Calculations on the gas-phase dissociative ionization e⁻ + Ru(PhEt)(chd) → Ru(chd) + PhEt⁺ + 2 e⁻ (PhEt: ethylbenzene, chd: 1,3-cyclohexadiene) with PBE0-D3(BJ)//ωB97X-D3(BJ) (remark: not checked against measurements) yield a thermochemical onset at 0 K of 11.65 eV.

With PBE0-D3(BJ)//ωB97X-D3(BJ), we obtain for the gas-phase dissociative electron attachment e⁻ + ZnEt(NCO) → Zn(NCO) + C2H5⁻ (remark: not checked against measurements) a thermochemical onset at 0 K of 3.33 eV.

With CCSD(T)//ωB97X-D3(BJ), we obtain for Cl-atom loss on electron ionization of gaseous OsCl4 (products: OsCl3⁺ + Cl + 2 e⁻) (remark: not checked against measurements; a ground state's spin is unsure) a thermochemical onset at 0 K of 11.54 eV.

With PBE0-D3(BJ)//ωB97X-D3(BJ), we obtain for the gas-phase EI fragmentation pathway SnH3Br + e⁻ → SnH2Br + H⁺ + 2e⁻ (remark: not checked against measurements) a thermochemical onset at 0 K of 16.63 eV.

With PBE0-D3(BJ)//ωB97X-D3(BJ), we obtain for the gas-phase dissociative ionization e⁻ + ZnMe(NC4H8) → Zn(NC4H8)⁺ + CH3 + 2 e⁻ (ligand: pyrrolidino) (remark: not checked against measurements) a thermochemical onset at 0 K of 10.00 eV.

Calculations on the IrFCl⁻ + Cl dissociation channel of electron attachment to an isolated IrFCl2 molecule with PBE0-D3(BJ)//ωB97X-D3(BJ) (remark: not checked against measurements) yield a thermochemical onset at 0 K of -0.11 eV.

With ωB97M-V//ωB97X-D3(BJ), we obtain for the gas-phase dissociative electron attachment e⁻ + ZrCl(NMe2) → Zr(NMe2)⁻ + Cl (remark: not checked against measurements; a ground state's spin is unsure) a thermochemical onset at 0 K of 4.75 eV.

With ωB97M-V//ωB97X-D3(BJ), we obtain for the gas-phase dissociative ionization e⁻ + ZnEt2(AsH3) → ZnEt2⁺ + AsH3 + 2 e⁻ (remark: not checked against measurements) a thermochemical onset at 0 K of 8.29 eV.

With ωB97M-V//ωB97X-D3(BJ), we obtain for the gas-phase dissociative ionization e⁻ + aniline → C6H6N⁺ (SMILES [NH]c1ccccc1) + H + 2 e⁻ a thermochemical onset at 0 K of 11.85 eV.

With PBE0-D3(BJ)//ωB97X-D3(BJ), we obtain for the gas-phase ion-pair formation e⁻ + GeOCl → GeCl⁺ + O⁻ + e⁻ (remark: not checked against measurements) a thermochemical onset at 0 K of 10.04 eV.

With PBE0-D3(BJ)//ωB97X-D3(BJ), we obtain for the SnFI⁻ + F dissociation channel of electron attachment to an isolated SnF2I molecule (remark: not checked against measurements) a thermochemical onset at 0 K of 1.35 eV.

Calculations on the gas-phase dissociative ionization e⁻ + In(MeCp) → In⁺ + MeCp + 2 e⁻ with B2GP-PLYP-D3(BJ)//ωB97X-D3(BJ) (remark: not checked against measurements) yield a thermochemical onset at 0 K of 8.96 eV.

Calculations on the gas-phase dissociative electron attachment e⁻ + BH2(iPr) → BH(iPr)⁻ + H with ωB97M-V//ωB97X-D3(BJ) (remark: not checked against measurements; a ground state's spin is unsure) yield a thermochemical onset at 0 K of 4.26 eV.

With r2SCAN-D4//ωB97X-D3(BJ), we obtain for the gas-phase dissociative electron attachment e⁻ + MgH(vinyl) → MgH⁻ + C2H3 (remark: not checked against measurements) a thermochemical onset at 0 K of 2.05 eV.

Calculations on the gas-phase dissociative ionization e⁻ + Mo(EtCp)(CO) → Mo(EtCp)⁺ (rearranged) + CO + 2 e⁻ with PBE0-D3(BJ)//ωB97X-D3(BJ) (remark: not checked against measurements) yield a thermochemical onset at 0 K of 7.99 eV.

With r2SCAN-D4//ωB97X-D3(BJ), we obtain for the gas-phase dissociative electron attachment e⁻ + AuMe3(PMe3) → AuMe2(PMe3) + CH3⁻ (remark: not checked against measurements) a thermochemical onset at 0 K of 2.40 eV.